DFT results

Crystal, Symmetry, Case, Method, Remark, Result
monoclinic CoPt2NiSi4, Pm, -, SevenNet-0 (machine-learned potential), -, compression modulus 170 GPa
monoclinic TaWMo2, P2/m, -, RPBE, -, shear sound speed (polycrystalline) 2.825 km/s; Debye characteristic temperature from elastic data 368.1 K
tetragonal Fe2Co6NiSi3, I4/mmm, "ε_[100] = +2%, uniaxial", r²SCAN, -, electronic DOS in a window of about ±0.4 eV centered on the Fermi energy 0.428 states/eV per atom; degree of spin polarisation around E_F -24.24 %; largest local spin magnetic moment μ_spin 3.002 μ_B
ZrTi3O8, Cmmm, -2.4% biaxial strain in the (010) plane, GGA-PBE, -, length of lattice vector a 6.470 angstrom; b-axis length 6.741 angstrom; c 5.955 angstrom; volumetric mass density 4.640 g/cm³; average nearest-neighbor distance 1.945 angstrom; minimum first-shell distance around Zr 2.047 angstrom
trigonal Ga3ScAl2N6, P31m, (0001) plane strained biaxially by -0.5%, GGA-PBEsol, -, length of lattice vector a 5.555 angstrom; c 5.124 angstrom; volumetric mass density 4.755 g/cm³; average nearest-neighbor distance 1.924 angstrom; minimum first-shell distance around Al 1.877 angstrom; maximum distance from Al to its first-shell neighbors 1.902 angstrom
monoclinic NiAl, C2/m, (010) plane strained biaxially by +2%, GGA-PBEsol, "doubtful: the average over energy may be far from the value at the Fermi level itself, and can even change the other way", electronic DOS in a window of about ±0.2 eV centered on the Fermi energy 0.523 states/eV per atom
monoclinic GePSe3, P2_1/c, -, PET-OMAD-S (machine-learned potential), -, Voigt–Reuss–Hill shear modulus 15.74 GPa; Young's modulus (Voigt–Reuss–Hill average) 39.09 GPa; ν_H 0.242; longitudinal wave velocity of the polycrystalline aggregate 3.095 km/s; shear sound speed (polycrystalline) 1.806 km/s; Debye characteristic temperature from elastic data 208.4 K
rhombohedral KYS2, R-3m, 2 GPa, GGA-PBE, -, change in cell volume -4.089 %
rhombohedral SnPb2Sb2Te6, R3m, -, rev-vdW-DF2, -, atomic volume 33.7 Å³ per atom
rhombohedral ordered In0.4Al0.6As, R3m, -, GGA-PBE, -, harmonic average of the effective mass of holes over crystal directions 0.169 m₀
rhombohedral Hg2Cd3S4Se, R3m, -, GGA-PBEsol, -, atomic volume 25.8 Å³ per atom
In3Al2As4P, R3m, -, PBE+D3, -, harmonic average of the effective mass of holes over crystal directions 0.089 m₀